{"compound": "reaction Rh(CH2CHCHCH2)(Cp)* → Rh(CH2CHCHCH2)* + (Cp)* on Rh(111) precovered with 5.7 NH per nm²", "system": "periodic surface cell of 1.57 square nanometres", "method": "harmonic transition-state theory on RPBE//rev-vdW-DF2", "remark": "an adsorbate's ring lies on the surface, and has nearly left its metal; an adsorbed state may be short-lived; may be too fast, as any rise to the separated fragments isn't counted; the reactant is unbound in this method, so this means little", "lg(k_fwd/s⁻¹) at 200 °C": 12.4, "lg(k_fwd/s⁻¹) at 300 °C": 12.5, "lg(k_fwd/s⁻¹) at 400 °C": 12.6}
{"compound": "a shorted capacitor of wurtzite AlN (0001) between Al(111) electrodes", "system": "8 cation planes thick, fcc Al strained to fit the film, abrupt single-domain model, polarized from bottom to top, with one N vacancy in the layer of cation plane 2 from the bottom, one per 58 Å², neutral cell, planes counted from the interface that the polarization points away from", "method": "r2SCAN+rVV10", "remark": "not checked against measurements; an electrode reconstructed", "polar cation–anion off-centring along the film normal in cation layer 7 [angstrom]": 0.60, "polar cation–anion off-centring along the film normal in cation layer 8 [angstrom]": 0.64}
{"compound": "La2O3(0001) (hexagonal phase, clean surface)", "system": "Xe atom (bonded to La of the surface) of reacted XeF2 (split into Xe (on La) and 2 × F (on La)), surface concentration Γ = 0.83 nm⁻²", "method": "HSE06 ΔSCF on r2SCAN+rVV10 geometries", "remark": "its lab check passed, but had no case like this; other products may be lower; a little less sure, as it converged slowly", "binding energy E_b of the xenon 3d5/2 level with respect to the vacuum level of the surface without adsorbates (calibrated to one measured line) [eV]": 676.10}
{"compound": "NiAl", "space_group": "Pm-3m", "system": "Sc dopant on an Al site, rich limits from the elemental reference phases or the onset of spontaneous vacancy formation, neglecting secondary compound phases", "method": "RPBE on r2SCAN geometries", "remark": "not checked against measurements", "solution energy of Sc under Ni-rich conditions, relative to bulk Sc [eV]": -0.76, "solution energy of Sc under Al-rich conditions, relative to bulk Sc [eV]": 0.28}
{"compound": "surface-bound AlClI3 on aluminum-terminated Ni2Al3(10-11)", "method": "rev-vdW-DF2", "remark": "an adsorbate has partly split; some starts fell apart, so it may be short-lived", "net Bader charge of the adsorbate [e]": -2.03, "work function change upon adsorption at one adsorbate per 1.21 nm² [eV]": 0.60, "highest harmonic wavenumber of the adsorbate [cm⁻¹]": 315}
{"compound": "an extra O atom in amorphous Ni60Nb40", "system": "mean over cells", "method": "r2SCAN meta-GGA", "remark": "not checked against measurements; a most stable site has a host atom moved to another place, and a lower one may have been missed; a learned potential made the glass", "zero-point correction to the solution energy at the most stable site (from triplet O2 gas) [eV]": 0.02}
{"compound": "α-Al2O3", "space_group": "R-3c", "system": "Y on Al's site next to interstitial H, charge 0, spin 1/2, about C1 symmetry, nucleus: O with 4 Al at 1.85 to 1.98 Å and 1 H at 2.06 Å, 2.06 Å from the atom with the most spin", "method": "HSE06 hybrid DFT", "remark": "this charge is never the stable one", "local p-channel spin population (PAW-sphere projection) [electrons]": 0.040}
{"compound": "amorphous 1:4:1 indium-gallium-zinc oxide", "system": "O atom (bonded to 3 Ga; 3.21 Å from the defect) at interstitial H (charge +1; as a hydroxyl; nearest metals Zn at 2.4 Å, Ga at 2.6 Å, In at 2.7 Å, Ga at 2.9 Å and Ga at 3.3 Å)", "method": "LAK on r2SCAN geometries", "remark": "such values missed their lab check; a learned potential made the glass", "NQCC C_Q for ¹⁷O [MHz]": 5.28}
{"compound": "product complex of the gas-phase protolysis Sc(Me-amd)Cp2 + HCl → Sc(Me-amd)CpCl + CpH", "system": "singlet; Me-amd: N,N'-dimethylacetamidinate", "method": "ωB97M-V//ωB97X-D3(BJ)", "remark": "not checked against measurements", "relative enthalpy ΔH at 298 K (isolated reactants taken as zero) [kJ/mol]": -58.1}
{"compound": "hydroxylated monoclinic HfO2(-111), with 2.3 terminal OH, 2.3 bridging OH and 2.3 H2O per nm²", "system": "Sn atom (in C6H18N3Sn; bonded to 3 N, and to 3 O of the surface) of the adsorbed product of the step O-H* + Sn(NMe2)4 → O-Sn(NMe2)3* + HNMe2, coverage 0.76 per nm²", "method": "r2SCAN+rVV10", "remark": "the product may have lower forms", "shortest Sn–N bond length [angstrom]": 2.07, "Sn-N bond length (max) [angstrom]": 2.21, "shortest Sn–O_surf bond distance [angstrom]": 2.12, "max. Sn-O bond length (adsorbate-substrate) [angstrom]": 2.29, "z coordinate relative to the highest non-hydrogen atom of the slab without adsorbate [angstrom]": 0.6}
{"compound": "SiO2 (amorphous, OH coverage 4.1 nm⁻²)", "system": "reaction O-H* + SiI4 → O-SiI3* + HI (first ligand exchange), computational cell spanning 1.45 nm^2", "method": "transition-state theory on r2SCAN+rVV10", "remark": "this method missed its lab check on barriers; one patch of a glass that a learned potential made", "log10(r/s⁻¹) per free site from the gas at 1 Torr and 100 °C": -6.9, "log10(r/s⁻¹) per free site from the gas at 1 Torr and 200 °C": -5.6, "log10(r/s⁻¹) per free site from the gas at 1 Torr and 300 °C": -4.8, "log10(r/s⁻¹) per free site from the gas at 1 Torr and 400 °C": -4.1, "base-10 log of the elementary-step rate constant, in s⁻¹, from the adsorbed initial state at 100 °C": -3.9, "base-10 log of the elementary-step rate constant, in s⁻¹, from the adsorbed initial state at 200 °C": -0.6}
{"compound": "acid hydrolysis of the Si–O bond in the SiO2 cluster model SiF3-OSi(OH)3 by aqueous H3O⁺", "system": "microsolvated by 4 extra waters, 1 mol/L etchant, associative route", "method": "ωB97M-V/SMD//B3LYP-D4", "remark": "this method missed its lab check; probably too high, as the hydronium must stay beside the bond", "ΔG of the reactant complex vs. separated reactants (25 °C) [kJ/mol]": 23.7, "Gibbs energy of activation Δ‡G for TS1 measured from the isolated reactants (formation of the Si-O bond, 25 °C) [kJ/mol]": 38.8, "relative Gibbs energy of intermediate 1 (adduct, 25 °C, separated reactants = 0) [kJ/mol]": 28.7, "second-intermediate free energy referenced to the free reactants (adduct, 25 °C) [kJ/mol]": 36.2, "free energy of the H-transfer transition state TS3 relative to the isolated reactants at 25 °C [kJ/mol]": 50.9, "relative free energy ΔG of the adduct INT3 at 25 °C with the separated reactants as reference [kJ/mol]": 46.0}